Simulation summary

[PBE] TiTa2Ge2Si4 (C222, no. 21): average distance from Ti to its 10 nearest neighbors = 2.727 Å